Calculated properties

With r²SCAN, we obtain for W3Ru3Ir2 in Pmmm, orthorhombic a W–Ru nearest-neighbor distance of 2.70 angstrom and a Ru–Ir nearest-neighbor distance of 2.72 angstrom.
Calculations on Ti4Rh3Zn in P4/mmm with r²SCAN yield a Ti–Rh nearest-neighbor distance of 2.65 angstrom and a Ti–Zn nearest-neighbor distance of 2.78 angstrom.
With r²SCAN, we obtain for Ca4PdAg2 in R-3m, rhombohedral a Ca–Ag nearest-neighbor distance of 3.08 angstrom and a Ca–Pd nearest-neighbor distance of 3.11 angstrom.
With r²SCAN, we obtain for Sc2Fe3Co in P63/mmc a Fe–Co nearest-neighbor distance of 2.48 angstrom and a Sc–Fe nearest-neighbor distance of 2.90 angstrom.
With r²SCAN, we obtain for KTlGeF6 in P312, trigonal a Ge–F nearest-neighbor distance of 1.81 angstrom, a K–F nearest-neighbor distance of 2.60 angstrom and a Tl–F nearest-neighbor distance of 2.83 angstrom.
Calculations on Rb4Mg3VF12 in Im-3m, cubic with r2SCAN+U yield a Mg–F nearest-neighbor distance of 1.99 angstrom, a V–F nearest-neighbor distance of 2.10 angstrom and a Rb–F nearest-neighbor distance of 2.89 angstrom.
Calculations on Ba6Sr in R-3m, rhombohedral with r²SCAN yield a distance between nearest barium atoms of 4.33 angstrom and a Ba–Sr nearest-neighbor distance of 4.36 angstrom.
With r2SCAN+rVV10, we obtain for CaLa2Se4 in Fd-3m, cubic a Ca–Se nearest-neighbor distance of 2.85 angstrom and a La–Se nearest-neighbor distance of 3.01 angstrom.